Calculated properties

At the perturbation theory for the dielectric response (r2SCAN) level, Ga3Po2Br5 in P1 shows an ε∞ (polaron model input) of 5.04.
At the perturbation theory for the dielectric response (r2SCAN) level, Rb2TeBr2Cl4 in I4/m, tetragonal shows an ε∞ (polaron model input) of 3.49.
At the DFT-r2SCAN level, CaZrN2 in R-3m, rhombohedral shows an ε∞ (polaron model input) of 8.59 and a total (electronic + ionic) dielectric constant used for polaron modeling of 77.4.
At the perturbation theory for the dielectric response (r2SCAN) level, CsH in Pm-3m shows an ε∞ (polaron model input) of 3.44.
At the perturbation theory for the dielectric response (r2SCAN) level, rubidium germanium chloride in P21/m, monoclinic shows an ε∞ (polaron model input) of 2.98.
At the perturbation theory for the dielectric response (r2SCAN) level, InGeBr3 in R3c, rhombohedral shows an ε∞ (polaron model input) of 5.86.
According to perturbation theory for the dielectric response (r2SCAN), potassium germanium bromide in R3c, rhombohedral has an ε∞ (polaron model input) of 4.21.
According to perturbation theory for the dielectric response (r2SCAN), NaGeBrF2 in P21/m, monoclinic has an ε∞ (polaron model input) of 3.24.
According to DFT-r2SCAN, Sr2ZnP2 in Ibam, orthorhombic has an ε∞ (polaron model input) of 7.93 and a total (electronic + ionic) dielectric constant used for polaron modeling of 17.9.
At the DFT-r2SCAN level, LiZr2N3 in Immm, orthorhombic shows an ε∞ (polaron model input) of 8.90 and a total (electronic + ionic) dielectric constant used for polaron modeling of 55.6.
According to perturbation theory for the dielectric response (r2SCAN), In2TeSe2 in I41md, tetragonal has an ε∞ (polaron model input) of 5.95.
At the perturbation theory for the dielectric response (r2SCAN) level, rock-salt magnesium selenide in Fm-3m, cubic shows an ε∞ (polaron model input) of 5.76.
According to perturbation theory for the dielectric response (r2SCAN), KGeIF2 in P21/m has an ε∞ (polaron model input) of 3.15.
At the perturbation theory for the dielectric response (r2SCAN) level, Na4InBr5 in I4/mmm, tetragonal shows an ε∞ (polaron model input) of 3.76.
At the perturbation theory for the dielectric response (r2SCAN) level, Rb3LuP2 in Ibam, orthorhombic shows an ε∞ (polaron model input) of 4.81.
According to perturbation theory for the dielectric response (r2SCAN), Y2MgTe4 in P2/m, monoclinic has an ε∞ (polaron model input) of 8.18.